DFT results

- In4AlN4As [Imm2]: r2SCAN meta-GGA (remark: without LO-TO splitting) maximum zone-center phonon frequency (no LO-TO splitting) 560 1/cm
- KNaCdSiS2Se2 [P1]: PET-MAD-S 1.6 (machine-learned potential) formation energy from the elements -1.02 eV per atom
- In2GaNSb2 [P3m1], +1.5% biaxial strain parallel to (11-20): r2SCAN meta-GGA calculated band-gap energy 0.00 eV
- BSe [R-3m], at 0.5 GPa: r2SCAN+D3(BJ) volume strain εV -1.461 %
- ordered In0.5Ga0.5Bi [P3m1]: DFT (PBEsol) (remark: without LO-TO splitting) maximum zone-center phonon frequency (no LO-TO splitting) 174 1/cm
- layered LiMoO2 [R-3m], P = 2 GPa: HSE06 hybrid DFT calculated band-gap energy 0.00 eV
- ordered InSe0.5S0.5 [P2/m]: rVV10 formation energy from the elements -0.54 eV per atom
- Nb2VRh [P4/mmm], +3% biaxial strain parallel to (001): r2SCAN meta-GGA lowest q = 0 optical phonon frequency ν_opt (minus sign if imaginary) 109.1 1/cm
- ordered In0.75Al0.25N [P-43m], +1% biaxial strain parallel to (001): optB88-vdW calculated band-gap energy 0.48 eV
- Sr3MgO [Pm-3m]: SevenNet-0 (machine-learned potential) K0 36 GPa
- SrPdSn3 [Fmm2]: HSE06 hybrid DFT calculated band-gap energy 0.00 eV
- L12 CrPt3 [Pm-3m]: HSEsol (remark: without LO-TO splitting) maximum zone-center phonon frequency (no LO-TO splitting) 225 1/cm